First-principles data

orthorhombic Al₂B₂BiInSb₄ (Imm2)
functional: optPBE-vdW
density of states within about 0.2 eV of the Fermi level: 0.090 states/eV per atom

tetragonal AlCuNi₂ (P4/mmm)
functional: r²SCAN
density of states within about 0.2 eV of the Fermi level: 0.247 states/eV per atom
mean Fermi velocity: 4.883 10⁵ m/s
shear modulus (Hill average): 90.43 GPa
Young's modulus (Hill average): 233.6 GPa
elastic constant C11: 278.3 GPa
elastic constant C12: 116.2 GPa

LaRuPb (P4/nmm)
functional: r²SCAN+rVV10
density of states within about 0.2 eV of the Fermi level: 0.956 states/eV per atom

orthorhombic GeIr₃La₄ (Pmm2), external pressure of 3 GPa
functional: SCAN+rVV10
density of states within about 0.2 eV of the Fermi level: 0.568 states/eV per atom

trigonal Al₂N₂NbTi₃ (P3m1)
functional: MS1
density of states within about 0.2 eV of the Fermi level: 0.438 states/eV per atom

tetragonal OSSb (I4/mmm), external pressure of 2 GPa
functional: PBEsol
density of states within about 0.2 eV of the Fermi level: 0.104 states/eV per atom

CoNiP (P4/nmm)
functional: r²SCAN
remark: doubtful: the average over energy may be far from the value at the Fermi level itself, and can even change the other way
density of states within about 0.2 eV of the Fermi level: 0.167 states/eV per atom

orthorhombic Al₃Hf₄Ti (Fmmm)
functional: HSE06
density of states within about 0.2 eV of the Fermi level: 0.611 states/eV per atom